With RPBE-D3//r2SCAN+rVV10, we obtain for SiH3 adsorbed on hydroxylated α-quartz SiO2(0001) with 9.7 geminal OH groups per nm² (adsorbed as the whole molecule, 0.70 per square nanometre) (remark: the same calculation in r2SCAN+rVV10 missed its lab check) an E_slab+ads − E_slab − E_ads,free of -0.19 eV.